Simulation summary

α-cristobalite SiO2(101) with 4.9 single silanols per nm², etch step (*CH2)2(*O)SiF + HCl(g) → (*CH2)(*O)SiClF + *CH3 (HCl breaking the Si-C back bond; CH2 in place of two of the site's O neighbours), 1.63 nm² cell by ωB97M-V//r2SCAN+rVV10 with a CCSD(T) cluster correction (remark: not checked against measurements) → adsorption energy before reaction (negative if bound) -0.45 eV, reaction energy (from the separated reactants to the product) 0.02 eV